DFT results

tetragonal Mo3B2(110) on a trigonal HfS2(0001) substrate / r2SCAN+rVV10 / d_min (film–substrate): 2.41 Å / interfacial dipole energy: -0.27 eV
Pm-3m VIr3(110) on Fd-3m La2Hf2O7(110) / r2SCAN+rVV10 / d_min (film–substrate): 1.78 Å / interfacial dipole energy: 1.40 eV
tetragonal YSi2(001) on a tetragonal CdSnAs2(100) substrate / r2SCAN+rVV10 / d_min (film–substrate): 2.37 Å / interfacial dipole energy: 0.08 eV
Fd-3m Si(111) on Pmc21 ScAlN2(010) [wurtzite (10-10)] / r2SCAN+rVV10 / d_min (film–substrate): 1.80 Å